We ran r2SCAN with spin–orbit coupling on SrCd3Br8 (R-3m) and found that its r2SCAN+SOC band gap is 3.25 eV.
We ran r2SCAN on V2RhPd6 (C2/m) and found that its elastic constant C46 is 3.7 GPa.
When MoCo2Rh (Cmcm) is calculated with r2SCAN, the ħω_p is 3.02 eV, the root-mean-square Fermi velocity is 2.91 ×10⁵ m/s, the ρλ is 17.6 ×10⁻¹⁶ Ω m², the minimum unscreened plasma frequency is 2.84 eV, the largest intraband plasma frequency is 3.25 eV and the resistivity × MFP along the best axis is 16.1 ×10⁻¹⁶ Ω m².
We ran r2SCAN on Y3RhCu2 (P-3m1) and found that its mean Bader charge on yttrium atoms is 1.55 e, its mean Bader charge on rhodium atoms is -2.07 e and its mean Bader charge on copper atoms is -1.29 e.
We ran r2SCAN+rVV10 on EuZn2Sb2 (P-3m1) and found that its density of states at the Fermi energy is 0.12 per eV per atom.
When VCr2Ga (P42/mmc) is calculated with r2SCAN, the mean Bader charge on vanadium atoms is 0.49 e, the mean Bader charge on chromium atoms is 0.20 e and the mean Bader charge on gallium atoms is -0.90 e.
When Sr2ZnIn7 (P-4m2) is calculated with r2SCAN, the optical reflectivity R at 450 nm is 67 %, the optical reflectivity R at 550 nm is 62 %, the optical reflectivity R at 633 nm is 58 % and the optical reflectivity R at 650 nm is 58 %.
When MgWRh2 (P4/mmm) is calculated with r2SCAN, the EFG tensor eigenvalue Vzz for Rh is 5.20 ×10²¹ V/m² and the EFG asymmetry parameter η at the Rh site is 0.00.
We ran r2SCAN on Ba7Ge6 (Pnma) and found that its shear modulus is 17.7 GPa, its Young's modulus E is 43.7 GPa, its Poisson's coefficient ν is 0.24, its density ρ is 5.06 g/cm3, its modulus of hydrostatic compression is 27.1 GPa and its elastic anisotropy index Aᵁ is 0.33.
We ran r2SCAN on Sr2Pd6SiB (R-3m) and found that its elastic constant C11 is 160 GPa, its elastic constant C12 is 77.1 GPa, its elastic constant C13 is 95.8 GPa, its elastic constant C33 is 158 GPa, its elastic constant C44 is 36.3 GPa and its elastic constant C14 is -13.1 GPa.
We ran r2SCAN+rVV10 on Ba4BiSbN (I4mm) and found that its magnetization M is 0.1 μB per atom.
When Ag2ICl (I-42d) is calculated with r2SCAN+rVV10, the volume is 30 A^3/atom.
We ran r2SCAN on Y3ZnGe3 (C2/m) and found that its mean Bader charge on yttrium atoms is 1.53 e, its mean Bader charge on zinc atoms is -0.25 e and its mean Bader charge on germanium atoms is -1.45 e.
When LaCuZn (C2/m) is calculated with r2SCAN, the σ_abs/V for a small spherical nanoparticle in water at λ = 400–700 nm is 21 μm²/μm³ and the σ_abs/V for a small spherical nanoparticle in water at λ = 700–1350 nm is 4.7 μm²/μm³.
We ran HSE06 on CsPH (P1) and found that its calculated minimum vertical gap between the valence and conduction bands is 2.87 eV and its calculated fundamental gap including spin–orbit effects is 2.70 eV.
When KCu2InF8 (I422) is calculated with r2SCAN, the E_f is -2.4 eV atom⁻¹.